Calculated properties

| crystal | space group | case | theory | remark | result |
|---|---|---|---|---|---|
| Li2Lu2Pd2SnSi | R3m | on the lattice of Li2Lu2Pd2SiGe | mTASK | - | harmonic average of the effective mass of holes over crystal directions 0.197 mₑ |
| Sr$_{4}$ZnCdGe$_{4}$O$_{2}$S$_{12}$ | P-4 | - | r2SCAN+rVV10 | doubtful | harmonic average of the effective mass of holes over crystal directions 2.563 mₑ |
| Zn$_{6}$S$_{2}$Se$_{3}$Te | Pm | - | r²SCAN | - | harmonic average of the effective mass of holes over crystal directions 0.343 mₑ |
| C16H10ZnN4S4 | C2 | - | LDA | - | harmonic average of the effective mass of holes over crystal directions 4.112 mₑ |
| CSe$_{2}$ | P4$_{2}$/mnm | - | vdW-DF-cx | doubtful | harmonic average of the effective mass of holes over crystal directions 0.979 mₑ |
| BeHg3S4 | P-43m | - | r²SCAN | - | harmonic average of the effective mass of holes over crystal directions 0.886 mₑ; Hill shear modulus 22.60 GPa; Young's modulus (Voigt–Reuss–Hill average) 60.94 GPa; second-order elastic constant C$_{11}$ 85.39 GPa; second-order elastic constant C$_{12}$ 57.54 GPa |
| TlCdCrBr$_{6}$ | P312 | - | vdW-DF2 | - | harmonic average of the effective mass of holes over crystal directions 1.209 mₑ; maximum local spin moment 2.846 μ_B |
| CBr$_{4}$N$_{2}$S$_{3}$ | Pna2$_{1}$ | external pressure of 3 GPa | r2SCAN+D4 | - | harmonic average of the effective mass of holes over crystal directions 2.133 mₑ |
| W$_{4}$Se$_{5}$O$_{3}$ | Cm | - | GGA-PBEsol | - | harmonic average of the effective mass of holes over crystal directions 0.740 mₑ |
| C$_{4}$H$_{10}$NO$_{5}$Re | Pca2$_{1}$ | external pressure of 1.5 GPa | r2SCAN+D3(BJ) | doubtful | harmonic average of the effective mass of holes over crystal directions 6.946 mₑ |
| YSc$_{3}$In$_{2}$N$_{6}$ | Amm2 | - | AM05 | doubtful | harmonic average of the effective mass of holes over crystal directions 0.438 mₑ |
| PbZrTi2O7 | P21/m | on the lattice of PbHf2ZrO7 | r²SCAN | - | harmonic average of the effective mass of holes over crystal directions 1.985 mₑ |